Q: What does CHGNet 0.3.0 (machine-learned potential) give for PbGdV2O5 (space group P4/mmm) (remark: without LO-TO splitting)?
A: The highest optical phonon frequency at Γ is 359 cm^-1.